Compound, Space group, Case, Method, Remark, Result
clean (110) surface of molybdenum, -, "reaction [C4H9O3P]H* + MoOCl4 → [C4H9O3P]MoOCl3* + HCl at a full inhibitor layer of butylphosphonic acid (bound by BuPO3H2 → PC4H10O3* + ½ H2; 5.9 per nm²), 1.54 nm² cell, gas at 10 Pa", transition-state theory on r2SCAN+rVV10, "not checked against measurements; each molecule is taken to wait as the bound ion; from a constrained structure, not a true saddle; its electronic state is in doubt; the adsorbed precursor is ionized, so this holds only at about one per cell; the final products' energy is unknown; with estimated vibrations", "log₁₀ of the net reaction rate per surface site (s⁻¹) at 250 °C, side reactions ignored -36.5; log₁₀ of the net reaction rate per surface site (s⁻¹) at 400 °C, side reactions ignored -25.7; log₁₀ of the net reaction rate per surface site (s⁻¹) at 550 °C, side reactions ignored -20.2"
F2 adsorbed on a free monolayer of MoS2, -, "coverage 0.72 per nm², reacted: split into 2 × F (on S), 1 F-F bond opened", RPBE-D3//r2SCAN+rVV10, not checked against measurements; other products may be lower, "reaction energy for chemisorption from the gas, with reaction at the surface (negative = exothermic) -1.48 eV"
SiH(CH3)3 adsorbate on Ir(111), -, -, detailed balance with unit sticking on rev-vdW-DF2, this method missed its lab check on binding energies, log₁₀ of the desorption rate coefficient in s⁻¹ at 200 °C 10.6; log₁₀ of the desorption rate coefficient in s⁻¹ at 300 °C 11.3; log₁₀ of the desorption rate coefficient in s⁻¹ at 400 °C 11.8
exit-channel complex of the gas-phase Si(OCH3)3(CH2CH2CH3) + Si(O)(OSiH3)3 → Si(OCH3)3(CH2CH2CH2) + Si(OH)(OSiH3)3 reaction, -, "doublet; second reactant: a molecular model of a non-bridging oxygen, which is an Si-O radical; surface modeled: silica", ωB97M-V//ωB97X-D3(BJ), not checked against measurements, ΔH(298 K) relative to separated reactants -138.3 kJ/mol
polar orthorhombic (Pca21) HfO2 with Ce on 6.25% of the cation sites, -, "(001) film at 0% biaxial strain, one quasi-random Hf30Ce2O64 cell, uniform polarization reversal with oxygen crossing the cation planes, through Pbcm", PBEsol, the same calculation in r2SCAN+rVV10 missed its lab check; real films switch at far lower fields, "intrinsic E_c from the steepest slope of the path (forward) 17.9 MV/cm; backward-switching intrinsic E_c, from the steepest gradient of the energy–polarization path 17.9 MV/cm"
non-crystalline In-Zn oxide of metal composition In:Zn = 1:5, -, "Zn atom (bonded to 4 O at 1.93 to 2.04 Å), defect-free, quenched sample 2", r2SCAN with semicore states, such values missed their lab check; a learned potential made the glass, ⁶⁷Zn quadrupolar coupling constant C_Q -15.6 MHz
ion-pair production in the gas phase (e + ZrF3(NH2) → ZrF3⁺ + NH2⁻ + e), -, -, B2GP-PLYP-D3(BJ)//ωB97X-D3(BJ), not checked against measurements, thermochemical onset at 0 K 11.65 eV
gaseous HNSi, -, name: iminosilylene, PBE0-D3(BJ)//ωB97X-D3(BJ), this method's mean absolute error is over its lab check's limit; more diffuse functions might bind the anion more; the ion is at best metastable, adiabatic EA -0.08 eV
Be-Sn co-doped wurtzite GaN with 25% Be and 25% Sn on the cation sites, -, "stress-free, one quasi-random Ga24Be12Sn12N48 cell", r2SCAN+rVV10, -, effective number of nearest neighbors of N 3.8; mean bond length at N sites 1.925 Å
gaseous Zn(O2CH)⁻, -, "singlet, rearranged, anion of: (formato)zinc", ωB97X-D3(BJ), -, ZPVE 0.589 eV; lowest vibrational frequency in the harmonic approximation 58 1/cm; highest harmonic vibrational frequency 2799 1/cm
one Fe atom on free-standing monolayer 1H-WS2 with a vacancy of one W and all its six S neighbours, -, -, r2SCAN+rVV10, this method missed its lab check; the empty opening is metastable, "adsorption energy at the most stable site, relative to the isolated atom (positive = bound) 6.26 eV; energy relative to bulk Fe at its deepest site -1.37 eV; energy of the lowest-energy site referenced to the adatom on the pristine sheet -4.60 eV"
gas-phase MoOCl3 + AlI3 ligand-exchange product complex before dissociation into MoOCl2I and AlClI2, -, doublet, ωB97M-V//ωB97X-D3(BJ), not checked against measurements, ΔH(298 K) relative to separated reactants -132.3 kJ/mol
rock-salt ZrN, Fm-3m, r2SCAN structure, r2SCAN with spin–orbit coupling, -, ρ₀λ product (constant mean free path approximation) 6.73 ×10⁻¹⁶ Ω m²
non-crystalline InGaZnO4, -, "Zn atom (with a share of the trapped electrons; neighbours O at 1.96, 2.01 and 2.12 Å; nearest metal Ga at 2.35 Å; 2.63 Å from the defect) at interstitial H (charge -1; as a hydroxyl; nearest metals Zn at 2.3 Å, Zn at 2.5 Å, Ga at 2.6 Å, Zn at 2.6 Å and Ga at 2.7 Å)", HSE06 on r2SCAN geometries, "such values missed their lab check; a learned potential made the glass; metals trap two of the electrons, and in HSE06 such forms are almost never as stable as charge +1", ⁶⁷Zn quadrupolar coupling constant C_Q -26.3 MHz; electric field gradient asymmetry parameter 0.72
clean TiSi2(001) with the C54 structure, -, "tetrakis(dimethylamido)hafnium adsorbed on a full inhibitor layer of butanal (bound by butanal → C4H7O* + H*; 3.8 per nm²), 1.57 nm² cell", transition-state theory on r2SCAN+rVV10, "not checked against measurements; the inhibitors move aside, over an unknown barrier; the slab has a lower form; with estimated vibrations", "Arrhenius activation energy E_a,des for desorption of the intact molecule, T = 250 °C 0.88 eV; log10 A (s⁻¹), molecular desorption, 250 °C 19.1; log10 of the rate coefficient for molecular desorption in s⁻¹ at 150 °C 8.6; log10 of the rate coefficient for molecular desorption in s⁻¹ at 250 °C 10.6; log10 of the rate coefficient for molecular desorption in s⁻¹ at 350 °C 12.0"
gaseous Ni(CO)2(PH3), -, name: dicarbonyl(phosphine)nickel, CCSD(T)//ωB97X-D3(BJ), not checked against measurements, vertical EA 0.34 eV; adiabatic EA 0.57 eV; anion vertical electron detachment energy (VEDE) 0.63 eV